Simulation summary

1. clean TiN(100), (1,3-cyclohexadiene)(p-cymene)ruthenium adsorbed on a full inhibitor layer of acetylacetone (enol) (bound by Hacac → C5H7O2* + ½ H2; 3.4 per nm²), less one molecule per cell,, 1.78 nm² of surface per supercell: r2SCAN+rVV10 (remark: its electronic state is in doubt) shortest distance from the molecule's H to an inhibitor's H 2.08 Å, height of the precursor's Ru above the undisturbed layer's top heavy atom 3.3 Å, net Bader charge of the adsorbed molecule 0.00 e